crystal & case & theory & remark & result \\
\hline
amorphous SiO₂ surface with an OH density of 4.1 nm⁻² & MoO2Br2 adsorbed on a full inhibitor layer of (dimethylamino)trimethylsilane (bound by SiMe3(NMe2) + H* → SiC3H9* + C2H7N; 2.8 per nm²), 1.45 nm² supercell, gas pressure 10 Pa & transition-state theory on optB88-vdW//r²SCAN+rVV10 & not checked against measurements; one patch of a glass that a learned potential made; the slab has a lower form; with estimated vibrations & log₁₀ of the equilibrium fractional surface coverage of the undissociated molecule at 400 °C, reactions excluded -9.6 \\
clean Cu(111) surface & RuO4 adsorbed on a full inhibitor layer of acetic acid (bound by AcOH → C2H3O2* + ½ H2; 6.7 per nm²), 1.48 nm² supercell, gas pressure 10 Pa & transition-state theory on optB88-vdW//r²SCAN+rVV10 & not checked against measurements; the adsorbed precursor is ionized, so this holds only at about one per cell; with estimated vibrations & log₁₀ of the equilibrium fractional surface coverage of the undissociated molecule at 250 °C, reactions excluded -4.1 \\
β-Si₃N₄(0001) with a mixed termination of Si-H at 6.0 nm⁻² and NH at 6.0 nm⁻² & (dimethylamino)trimethylsilane adsorbed, 1.50 nm² supercell, gas pressure 10 Pa & transition-state theory on HSE06-D3(BJ)//r²SCAN+rVV10 & not checked against measurements & log₁₀ of the equilibrium fractional surface coverage of the undissociated molecule at 250 °C, reactions excluded -7.7 \\
clean Ru(0001) surface & MoCl5 adsorbed on a full inhibitor layer of trimethoxy(propyl)silane (bound by Si(nPr)(OMe)3 → SiC6H15O3* + ½ H2; 1.9 per nm²), less one molecule per cell,, 1.57 nm² supercell, gas pressure 10 Pa & transition-state theory on optB88-vdW//r²SCAN+rVV10 & not checked against measurements; with estimated vibrations & log₁₀ of the equilibrium fractional surface coverage of the undissociated molecule at 400 °C, reactions excluded 0.0 \\
amorphous HfO2 with 6.7 OH per nm² & (cyclopentadienyl)tris(dimethylamido)hafnium adsorbed on a full inhibitor layer of HCOOH (bound by HCOOH + OH* → CHO2* + H2O; 6.7 per nm²), 1.19 nm² cell, gas at 10 Pa & transition-state theory on optB88-vdW//r²SCAN+rVV10 & not checked against measurements; one patch of a glass that a learned potential made; with estimated vibrations & log₁₀ of the equilibrium fractional surface coverage of the undissociated molecule at 250 °C, reactions excluded -4.0 \\
clean (100) surface of TiN & MoF6 adsorbed on a full inhibitor layer of butanethiol (bound by BuSH → C4H9S* + ½ H2; 5.6 per nm²), less one molecule per cell,, 1.78 nm² supercell, gas pressure 10 Pa & transition-state theory on rev-vdW-DF2//r²SCAN+rVV10 & not checked against measurements; it binds more strongly between the inhibitors; the adsorbed precursor is ionized, so this holds only at about one per cell; the reference layer relaxed to a lower form; with estimated vibrations & log₁₀ of the equilibrium fractional surface coverage of the undissociated molecule at 400 °C, reactions excluded -5.5 \\
bare W(110) & tetrakis(ethylmethylamido)hafnium adsorbed on a full inhibitor layer of bis(dimethylamino)dimethylsilane (bound by SiMe2(NMe2)2 → SiC4H12N* + C2H6N*; 1.3 per nm²), 1.48 nm² cell, gas at 10 Pa & transition-state theory on r²SCAN+rVV10 & not checked against measurements; with estimated vibrations & log₁₀ of the equilibrium fractional surface coverage of the undissociated molecule at 250 °C, reactions excluded -9.3 \\
amorphous Al₂O₃ surface with an OH density of 7.2 nm⁻² & MoO2Cl2 adsorbed on a full inhibitor layer of isopropanol (bound by iPrOH + OH* → C3H7O* + H2O; 3.6 per nm²), less one molecule per cell,, 1.11 nm² supercell, gas pressure 10 Pa & transition-state theory on HSE06-D3(BJ)//r²SCAN+rVV10 & not checked against measurements; one patch of a glass that a learned potential made; the slab has a lower form; with estimated vibrations & log₁₀ of the equilibrium fractional surface coverage of the undissociated molecule at 400 °C, reactions excluded -3.9 \\